First-principles data

- cubic monocalcium silicate perovskite: GGA-PBEsol calculated Eg^dir 4.942 eV